AM05 run on MgCd4Se3Te2 [R3m] finished: average volume per atom = 30.8 Å³/atom